## Sc$_{2}$Ir$_{5}$B$_{4}$ (space group Fmmm)
r2SCAN results
average DOS within approximately ±0.4 eV of the Fermi level: 0.294 states/eV per atom

## Sr$_{2}$Cu (space group C2/m), neutral interstitial O, 36 atoms/cell
r2SCAN results
average DOS within approximately ±0.4 eV of the Fermi level: 0.735 states/eV per atom

## Ca$_{4}$MgNbO$_{6}$ (space group C2/m)
PBEsol results
average DOS within approximately ±0.4 eV of the Fermi level: 0.475 states/eV per atom
Mg$_{5}$NbO$_{6}$–Ca$_{5}$NbO$_{6}$ mixing energy (C2/m endmembers as reference): 18.63 meV atom⁻¹

## TiNi$_{7}$ (space group P$\bar{6}$m2), neutral Ni monovacancy (site 2 of 3), 24 atoms/cell
r2SCAN results
average DOS within approximately ±0.4 eV of the Fermi level: 1.074 states/eV per atom
degree of spin polarisation around E$_{F}$: -54.77 %
maximum local spin moment: 0.724 μ_B

## Y$_{5}$C (space group R$\bar{3}$m), P substitutional on C, 1 in every 4 substituted
HSE06 results
average DOS within approximately ±0.4 eV of the Fermi level: 1.001 states/eV per atom

## Pt$_{2}$AgGa (space group P4/mmm), neutral Ga monovacancy, 32 atoms/cell
HSE06 results
average DOS within approximately ±0.4 eV of the Fermi level: 0.225 states/eV per atom

## MoNi2Si3 (space group R3m)
WC results
average DOS within approximately ±0.4 eV of the Fermi level: 0.478 states/eV per atom

## YFeCo$_{3}$B (space group P6/mmm), O substitutional on B, 1 in every 6 substituted
r2SCAN+rVV10 results
average DOS within approximately ±0.4 eV of the Fermi level: 0.676 states/eV per atom
degree of spin polarisation around E$_{F}$: -44.95 %
M$_{tot}$ per cell: 33.65 μ_B
maximum local spin moment: 2.925 μ_B

## LuPo (space group Fm$\bar{3}$m)
PBEsol results
average DOS within approximately ±0.4 eV of the Fermi level: 0.701 states/eV per atom

## TiTa$_{3}$ (space group P4/mmm), neutral Ti monovacancy, 32 atoms/cell
HSE06 results
average DOS within approximately ±0.4 eV of the Fermi level: 1.061 states/eV per atom

## SrTaIr2Al (space group I-4m2)
LDA results
average DOS within approximately ±0.4 eV of the Fermi level: 0.744 states/eV per atom

## Mg$_{4}$LaZn$_{8}$ (space group C2/m), Cd substitutional on Mg, 1 in every 8 substituted
PBEsol results
average DOS within approximately ±0.4 eV of the Fermi level: 0.292 states/eV per atom

## Sc$_{10}$Sb$_{3}$Te$_{3}$ (space group P$\bar{6}$2m)
PBEsol results
average DOS within approximately ±0.4 eV of the Fermi level: 0.792 states/eV per atom

## ordered In$_{0.5}$Al$_{2.5}$N$_{2}$P (space group Cm), Fe substitutional on Al (site 3 of 5), 1 in every 15 substituted
LDA results
average DOS within approximately ±0.4 eV of the Fermi level: 0.147 states/eV per atom
degree of spin polarisation around E$_{F}$: -56.62 %
M$_{tot}$ per cell: 3.99 μ_B
maximum local spin moment: 3.195 μ_B

## Y$_{6}$Sb$_{2}$AsTe$_{3}$ (space group P$\bar{1}$), neutral Y monovacancy (next to 3 Sb and 3 Te), 36 atoms/cell
HSE06 results
average DOS within approximately ±0.4 eV of the Fermi level: 0.285 states/eV per atom

## MgCu$_{2}$In (space group P6$_{3}$/mmc), neutral Cu monovacancy, 32 atoms/cell
OFR2 results
average DOS within approximately ±0.4 eV of the Fermi level: 0.318 states/eV per atom

## Ta2Rh5Ni (space group Pbam), Pt substituting for Ni, 1 in 4
PBEsol results
average DOS within approximately ±0.4 eV of the Fermi level: 0.620 states/eV per atom

## AlB$_{3}$PAs$_{3}$ (space group Pm)
vdW-DF3-opt1 results
average DOS within approximately ±0.4 eV of the Fermi level: 0.047 states/eV per atom

## SrNi$_{4}$Sn$_{2}$ (space group I4/mcm)
HSE06 results
average DOS within approximately ±0.4 eV of the Fermi level: 0.450 states/eV per atom

## Pd$_{7}$In (space group Fm$\bar{3}$m), Ag substitutional on In, 1 in every 4 substituted
r2SCAN+SOC results
average DOS within approximately ±0.4 eV of the Fermi level: 1.176 states/eV per atom

## PdAu$_{9}$Ag$_{2}$ (space group P4/mmm), neutral Au monovacancy (site 3 of 4), 24 atoms/cell
LDA results
average DOS within approximately ±0.4 eV of the Fermi level: 0.294 states/eV per atom

## TiTaNiAl$_{5}$ (space group P4/mmm), Ge substitutional on Al (next to 8 Al and 4 Ta), 1 in every 20 substituted
PBEsol results
average DOS within approximately ±0.4 eV of the Fermi level: 0.713 states/eV per atom
degree of spin polarisation around E$_{F}$: 1.19 %
M$_{tot}$ per cell: 4.19 μ_B
maximum local spin moment: 0.426 μ_B

## La$_{4}$IrPdTe$_{2}$ (space group P2/m), neutral Ir monovacancy, 32 atoms/cell
PBEsol results
average DOS within approximately ±0.4 eV of the Fermi level: 0.714 states/eV per atom

## Fe$_{4}$CoAl (space group P4/mmm)
PBEsol results
average DOS within approximately ±0.4 eV of the Fermi level: 1.120 states/eV per atom
degree of spin polarisation around E$_{F}$: 20.51 %
maximum local spin moment: 2.411 μ_B

## Y4SiPTe2 (space group P2/m), neutral P-on-Si antisite, 32-atom cell
HSE06 results
average DOS within approximately ±0.4 eV of the Fermi level: 0.272 states/eV per atom

## cubic TiAl$_{3}$
rev-vdW-DF2 results
average DOS within approximately ±0.4 eV of the Fermi level: 0.553 states/eV per atom

## NbMo$_{5}$Pt$_{2}$ (space group P$\bar{4}$m2), Pd substitutional on Pt, 1 in every 8 substituted
TM results
average DOS within approximately ±0.4 eV of the Fermi level: 1.060 states/eV per atom

## Pd$_{3}$Bi$_{3}$Sb (space group R$\bar{3}$)
SCAN+rVV10 results
average DOS within approximately ±0.4 eV of the Fermi level: 0.462 states/eV per atom

## MgAuZn$_{2}$ (space group I4/mmm)
PBEsol results
average DOS within approximately ±0.4 eV of the Fermi level: 0.237 states/eV per atom

## Hf4Zr3C3N4 (space group Cm), B substituting for C (site 2 of 3), 1 in 9
r2SCAN results
average DOS within approximately ±0.4 eV of the Fermi level: 0.229 states/eV per atom

## Ti$_{2}$Si (space group P31m), neutral Ti monovacancy (11-fold site), 27 atoms/cell
PBEsol results
average DOS within approximately ±0.4 eV of the Fermi level: 0.889 states/eV per atom

## Hf2NbS3Te3 (space group P3m1), neutral Hf vacancy (next to 6 S), 36-atom cell
rVV10 results
average DOS within approximately ±0.4 eV of the Fermi level: 0.612 states/eV per atom